First-principles data

| compound | space group | system | functional | remark | result | observed |
|---|---|---|---|---|---|---|
| Ag2GeS2Se | Cmc21 | - | HSE06 | - | cell volume per atom 23.8 Å3/atom | - |
| Zr3Pd2Zn | P4mm, #99 | V_Pd[0] (13-fold site), periodic cell with 24 atoms | r²SCAN | - | average outward displacement of the defect's nearest neighbors -0.043 Å; maximum host-atom displacement Δr_max 0.155 Å | - |
| YZn2Ge2 | Cmcm, #63 | - | PBEsol | - | calculated electronic band gap 0.00 eV | - |
| rock-salt CaO | Fm-3m | - | HSE06 | - | calculated maximum gap around the Fermi energy 5.313 eV; calculated highest occupied to lowest unoccupied eigenvalue gap 5.313 eV | band gap 7.0 eV (NaCl type, approximate value) |
| Au2Ag2Sn | C2/c, #15 | - | r²SCAN | - | ΔH_f -0.05 eV per atom | - |
| InSiO3(11-20) slab | P-31m, #162 | thickness t = 9.5 Å | mBEEF | - | E_vac − E_VBM 7.58 eV | - |
| SrAg7Zn5 | C2, #5 | V_Ag[0] (next to 7 Ag, 1 Sr and 6 Zn), periodic cell with 26 atoms | r²SCAN | - | electronic DOS in a window of about ±0.4 eV centered on the Fermi energy 0.346 states/eV per atom | - |
| ReGa3(100) slab | P42/mnm, #136 | thickness t = 16.2 Å | r²SCAN | - | electronic DOS in a window of about ±0.2 eV centered on the Fermi energy 0.456 states/eV per atom | - |
| B2CS(110) slab | I-42d, #122 | thickness t = 8.8 Å | GW (G0W0 from PBEsol) | - | calculated electronic band gap 1.84 eV | - |
| WO3 | P63/mcm | neutral O vacancy (next to 1 W), 24-atom cell, O-rich | HSE06 | doubtful: it includes the strain energy of another functional's geometry | defect formation energy 4.88 eV | - |
| Ca2CuO3 | Immm, #71 | - | LDA | - | electronic DOS in a window of about ±0.4 eV centered on the Fermi energy 0.131 states/eV per atom | - |
| FeAs2O | Pmc21, #26 | Cu_i[0], periodic cell with 32 atoms | GAM | doubtful | net spin magnetic moment per cell 0.438 μ_B; largest local spin magnetic moment μ_spin 3.285 μ_B | - |
| SC16 GaAs | - | Sn_Ga, site fraction 1/32 | LDA | doubtful: it includes the strain energy of another functional's geometry | substitution energy E_sub 0.66 eV | - |
| LaMn12 | I4/mmm | neutral Mn vacancy (12-fold site), 26-atom cell, Mn-rich | MACE-MPA-0 (machine-learned potential) | - | defect formation energy 1.39 eV | - |
| Mg4Pt2InAl(11-20) slab | P-6m2, #187 | thickness t = 11.2 Å | HSE06 | doubtful: it includes the strain energy of another functional's geometry | surface energy γ 1.14 J/m2 | - |
| Fe5NiB6 | Amm2, #38 | P_B (site 1 of 4), site fraction 1/18 | PBEsol+DMFT | - | largest persistent d-electron local moment in the paramagnet 0.548 μ_B; instantaneous d-shell moment (maximum over sites) 1.764 μ_B | - |
| K2HOBr | P21/m | (100) surface, 19.0 Å film | HISS+SOC | - | calculated electronic band gap 5.43 eV | - |
| Zn2PAt | I-42d | (110) surface, 4.2 Å film | HSE06 | - | conduction band minimum below the vacuum level 3.08 eV | - |
| AlMo6 | C2/m, #12 | - | PBEsol | - | calculated electronic band gap 0.00 eV | - |
| Ca2LaAg2Ge2(11-20) slab | R-3m, #166 | thickness t = 9.1 Å | PBEsol | - | work function φ 3.21 eV | - |
| ScAgAl | P-62c, #190 | - | PBEsol | - | ΔH_f -0.42 eV per atom | - |
| IrGe4 | P3121, #152 | Ta_Ge (site 2 of 3), site fraction 1/24 | HSE06 | - | electronic DOS in a window of about ±0.4 eV centered on the Fermi energy 0.169 states/eV per atom | - |
| HfNbCuSi2 | C2/m, #12 | - | r²SCAN+SOC | - | electronic DOS in a window of about ±0.4 eV centered on the Fermi energy 0.253 states/eV per atom | - |
| La3NiAlS7 | P63, #173 | Li_Ni, site fraction 1/4 | HSE06 | not the ground state | calculated maximum gap around the Fermi energy 2.070 eV; calculated highest occupied to lowest unoccupied eigenvalue gap 0.232 eV; net spin magnetic moment per cell 5 μ_B; largest local spin magnetic moment μ_spin 1.483 μ_B | - |
| TiSe2S | P21/m | - | HSE06+D3 | - | ⟨d_NN⟩ for S 2.175 Å; ⟨d_NN⟩ for Se 2.376 Å | - |
| CaMgAuIn | Cmc21, #36 | - | MGGAC | - | electronic DOS in a window of about ±0.2 eV centered on the Fermi energy 0.392 states/eV per atom | - |
| Ta2Mo5 | I4/mmm | - | EAM (force field) | - | frequency of the lowest Γ-point optical mode (negative values denote imaginary frequencies) 74.09 cm⁻¹ | - |
| BaCaAu2As2(11-20) slab | P-3m1, #164 | thickness t = 8.9 Å | HSE06 | - | calculated minimum vertical band gap 0.256 eV | - |
| WMo3S7Te | Pm, #6 | V_S[0] (site 7 of 7), periodic cell with 24 atoms | GFN1-xTB (tight binding) | doubtful: it relaxed to a cell whose proportions differ from the given one's by over 8% | calculated maximum gap around the Fermi energy 0.234 eV; calculated highest occupied to lowest unoccupied eigenvalue gap 0.234 eV | - |
| RbNaTlBi | R3m, #160 | - | HSE06 | - | calculated minimum vertical band gap 1.063 eV | - |
| Sr3Pt4Al4 | I-42m, #121 | Zn_Al, site fraction 1/12 | PBEsol | - | substitution energy E_sub 0.65 eV | - |
| CoGa4Al | I4/mcm | neutral Al-on-Co antisite, 24-atom cell | r²SCAN+rVV10 | - | electronic DOS in a window of about ±0.4 eV centered on the Fermi energy 0.265 states/eV per atom | - |